## HfMoO₄ in #7
DFT-PBEsol results
mean distance from the Mo site to its 7 nearest neighbours: 2.073 Å